Compound	Case	Method	Remark	Result
Si2Cl6 adsorbed on fluorinated anatase TiO2(101), with 5.2 terminal F and 5.2 bridging F per nm²	undissociated, 0.86 molecules/nm²	r2SCAN+rVV10	not checked against measurements	adsorption energy, negative when adsorption is favourable -0.50 eV
wurtzite zinc oxide	S-for-O substitution adjacent to a Na-for-Zn substitution, charge 0, spin 1/2, about C3v symmetry, nucleus: O with 3 Zn at 1.91 to 1.94 Å and 1 Na at 2.13 Å, 3.44 Å from the atom with the most spin, mean of 3 alike	DD-PBE0 on HSE06 geometries	this charge is never the stable one	isotropic part of the ¹⁷O hyperfine tensor -4.90 MHz; ¹⁷O anisotropic hfi parameter (A∥ − a)/2 -6.62 MHz; ¹⁷O quadrupole coupling constant 3.72 MHz; atomic spin population (Voronoi partitioning) 0.039 electrons
SiH2Cl2/β-Si3N4(10-10) with 4.5 NH2 and 4.5 NH per nm²	undissociated, 0.76 molecules/nm²	r2SCAN+rVV10	-	total Bader charge summed over the adsorbate atoms, net of nuclear charge -0.08 e; vacuum level shift ΔE_vac due to adsorption 0.87 eV
clean α-Al2O3(0001) surface	band of the umbrella of CH3 bonded to Si (2 modes per cell) at the reacting site after the step SiMe2(NMe2)2 → SiMe2(NMe2)* + NMe2*, 1.4 nm² per periodic cell	PBEsol	not checked against measurements; other bonds also changed, which the equation doesn't show; the product may have lower forms	IIR per cell (E ⊥ surface) 26 km/mol